First-principles data

Q: What does PBE give for NiCuSnBi (space group Pmm2)?
A: The density of states within about 0.2 eV of the Fermi level is 0.524 states/eV per atom.

Q: What does PBE+D3(BJ) give for trigonal VMoSe<sub>3</sub>S (space group P3m1, #156) (lattice fixed to that of WMoSe<sub>3</sub>S)?
A: The density of states at the Fermi level is 0.208 states/eV per atom, the spin polarisation near the Fermi level is -28.25 % and the largest spin moment on one atom is 0.771 μB.

Q: What does PW91 give for tetragonal ScBa<sub>2</sub>TaO<sub>6</sub> (space group P4/mmm, #123) (P4/mmm configuration, 33% heteroatomic pairs)?
A: The volume is 14 Å³/atom.

Task: estimate the PBEsol result for hexagonal ZrMoN<sub>2</sub> (space group P-6m2, #187) (biaxially strained by +1% in the (0001) plane).
Answer: lattice constant a 2.966 Å, lattice constant c 5.791 Å, density 8.099 g/cm³, mean distance to the nearest neighbour 2.200 Å, shortest distance from Mo to its first shell of neighbours 2.154 Å and longest distance from Mo to its first shell of neighbours 2.154 Å

Q: What does r²SCAN+rVV10 give for Zn3GeO4 (space group R3m) (+1.5% biaxial strain in the (0001) plane, other dimensions held)?
A: The mean distance to the nearest neighbour is 1.980 Å, the shortest distance from Ge to its first shell of neighbours is 1.955 Å and the longest distance from Ge to its first shell of neighbours is 1.997 Å.

Q: What does SevenNet-l3i5 (machine-learned potential) give for tetragonal Hf<sub>2</sub>ZrTiO<sub>8</sub> (space group P-4m2, #115)?
A: The volume is 11 Å³/atom.

Task: estimate the SevenNet-l3i5 (machine-learned potential) result for tetragonal Al<sub>2</sub>Cu (space group I4/mmm, #139) (at 9 GPa).
Answer: lowest optical phonon at the zone centre (negative if imaginary) 183.4 cm⁻¹

Q: What does LDA give for Zr3Ge3N8 (space group R3)?
A: The mean electron effective mass is 1.46 m_e.